Calculated properties

DFT (r2SCAN) run on BaAl₂ (space group Imma) finished: principal EFG component Vzz at the Ba site = 10.3 ×10²¹ V/m², EFG asymmetry (Ba) = 0.65, Ba quadrupolar coupling magnitude = 58.7 MHz, highest zero-field quadrupole resonance frequency of the Ba nuclei = 31.4 MHz, principal EFG component Vzz at the Al site = -0.33 ×10²¹ V/m², EFG asymmetry (Al) = 0.14
r2SCAN+rVV10 run on TaWTe4 (space group Pmn21) finished: principal EFG component Vzz at the Ta site = -10.9 ×10²¹ V/m², EFG asymmetry (Ta) = 0.31, Ta quadrupolar coupling magnitude = 833 MHz, highest zero-field quadrupole resonance frequency of the Ta nuclei = 177 MHz, principal EFG component Vzz at the W site = -16.2 ×10²¹ V/m², EFG asymmetry (W) = 0.94
DFT (r2SCAN) run on KGd₂CuS₄ (space group Cmcm) finished: principal EFG component Vzz at the K site = 0.64 ×10²¹ V/m², EFG asymmetry (K) = 0.74, K quadrupolar coupling magnitude = 0.930 MHz, highest zero-field quadrupole resonance frequency of the K nuclei = 0.506 MHz, principal EFG component Vzz at the Gd site = 2.09 ×10²¹ V/m², EFG asymmetry (Gd) = 0.20
DFT (r2SCAN) run on Gd₃MgAlS₇ (space group P6₃) finished: principal EFG component Vzz at the Gd site = -11.2 ×10²¹ V/m², EFG asymmetry (Gd) = 0.25, Gd quadrupolar coupling magnitude = 343 MHz, highest zero-field quadrupole resonance frequency of the Gd nuclei = 173 MHz, principal EFG component Vzz at the Mg site = -0.093 ×10²¹ V/m², EFG asymmetry (Mg) = 0.01